DFT results

Formula, Case, Theory, Remark, log10 of the relative uptake rate on Ru(0001) versus HfO2 at 150 °C, log10 of the relative uptake rate on Ru(0001) versus HfO2 at 250 °C, log10 of the relative uptake rate on Ru(0001) versus HfO2 at 350 °C
Ru(0001) (clean) vs. a-HfO2 (6.7 OH nm⁻²), "initial uptake of tetrakis(tert-butoxo)hafnium after the inhibitor 3-hexyne (100 Pa; a layer with a one-molecule gap in each cell wherever it stays), gas-phase precursor at a pressure of 10 Pa", transition-state theory on r2SCAN+rVV10 (no better than guessing on published processes), "this method missed its lab check on sticking probabilities; first steps on ideal surfaces, not a film's selectivity; one patch of a glass that a learned potential made; this approach missed its lab check on selectivity; uptake on Ru(0001) is rough", -14.7, -13.7, -13.0